Simulation summary

When the 12-cation-layer α-Al₂O₃(101̄0) slab (corundum, R3̄c) in vacuum (orientation given for a 4.8 × 4.8 × 13.0 Å bulk cell, each surface with 3 NH in place of 3 O per 62 Å²) is calculated with r²SCAN+rVV10 (remark: not checked against measurements; sensitive to the arrangement of H), the absolute electrostatic potential energy difference between the vacuum regions on either side of the slab is 0.00 eV.
We ran PBEsol on r²SCAN+rVV10 geometries on an isolated slab with 8 metal-atom layers built from bulk P21/c HfO₂ in the (1̄01) orientation (substitutional NH on O sites, 3 per side per 35 Å² cell) (remark: not checked against measurements; sensitive to the arrangement of H) and found that its absolute electrostatic potential energy difference between the vacuum regions on either side of the slab is 0.01 eV.